Simulation summary

[HSEsol] zinc-blende BN, Mg_B defect, in its lowest form at each charge (remark: one charge would lose its carrier to a band; not checked against measurements): charge-state transition level (+/0) referenced to the VBM = -0.02 eV, pressure coefficient of ε(+1/0) − E_V = 0 meV/GPa, pressure coefficient of the energy separation from the (+1/0) level up to the CBM = 4 meV/GPa
[DFT-r2SCAN] In-Ga-O in the amorphous phase (In:Ga at. ratio 1:2), O atom (neighbours Ga at 1.85 Å (which has 5 O), Ga at 1.91 Å (3 O), In at 2.12 Å (6 O); 2.61 Å from the defect) at an O vacancy holding one H (charge -1; as H on metal; the missing O was bonded to 2 Ga; nearest metals Ga at 1.4 Å, Ga at 1.7 Å, Ga at 2.6 Å, In at 2.9 Å and In at 3.5 Å) (remark: such values missed their lab check; a learned potential made the glass; metals trap two of the electrons, and in HSE06 such forms are almost never as stable as charge +1): ¹⁷O QCC (C_Q) = 4.85 MHz, asymmetry parameter of the nuclear quadrupole interaction = 0.38
[r²SCAN on HSE06 geometries] HfZrO4 [Pc], La on Hf's site next to Ta on Hf's site, polar orthorhombic phase, Hf and Zr in alternate (001) planes, charge +1, spin 1/2, about C1 symmetry, nucleus: Hf with 7 O at 2.03 to 2.26 Å, 2.1 Å from the atom with the most spin (remark: a lower, rearranged state exists; the isotropic part lacks core polarization): ¹⁷⁷Hf Fermi contact hyperfine interaction = -21.8 MHz, dipolar ¹⁷⁷Hf hyperfine coupling constant T (A∥ = a_iso + 2T) = -0.84 MHz
[rev-vdW-DF2//r²SCAN+rVV10] a-Si₃N₄ with 4.3 NH₂/nm² and 4.3 NH/nm², etch step (*N)2(*NH)Si(NH2) + HF(g) + HF(g) → (*N)2SiF(NH2)···*NH2 + HF(g) (HF adding across the Si-N back bond (to *NH), with a second HF as the proton's relay), at the Si that starts bonded to N at 1.71, N at 1.71, N at 1.81 and N at 1.85 Å, 1.16 nm² cell (remark: not checked against measurements; its edge-sharing tetrahedra may be unusually reactive; one patch of a glass that a learned potential made; one site of one small amorphous model; other bonds change too; the surface is metastable, as it has a lower form): relative energy of the separated products (separated reactants = 0) = -2.64 eV, energy of the adsorbed products relative to the separated reactants = -3.03 eV, desorption energy of the gas-phase product = 0.39 eV